Computed values

crystal & space group & system & functional & density of states N(E) averaged over approximately E$_{F}$ ± 0.2 eV [states/eV per atom] \\
\hline
Ti3Hf & P63/mmc & on the lattice of Ti3Al & PBEsol & 0.991 \\